First-principles data

Compound; Case; Method; Remark; Result
thermal ALD Rh on Rh(111), pulse sequence [RhCl(CO)2]2 → O3 → H2; doses: 10 Pa for 2 s then 100 Pa for 10 s then 100 Pa for 10 s, with 5 s purges; a mean-field microkinetic model on RPBE//rev-vdW-DF2 (worse than guessing on published processes); "this model missed its lab check; the model has no sink for the precursor's carbon, so any that stays limits growth; self-limited growth"; net Rh growth per cycle at 100 °C 2.4 atoms/nm²
thermal ALD growth of RhSi on silicon-terminated RhSi(011) (MnP structure type, b < a < c) from rhodium acetylacetonate, Rh(acac)3, followed by SiH3Cl; doses: 10 Pa for 2 s then 100 Pa for 10 s, with 5 s purges, acac: acetylacetonate; a mean-field microkinetic model on r2SCAN+rVV10//rev-vdW-DF2 (worse than guessing on published processes); "this model missed its lab check; growth from the precursor alone may be false; the model has no sink for the precursor's carbon, so any that stays limits growth; some by-products' volatility is assumed; no growth of RhSi, with solid SiO2 favoured; that may be false, as this functional puts deposition too far uphill; not yet steady"; "net Rh growth per cycle at 300 °C 0.00 atoms/nm²; net Si growth per cycle at 300 °C 0.00 atoms/nm²"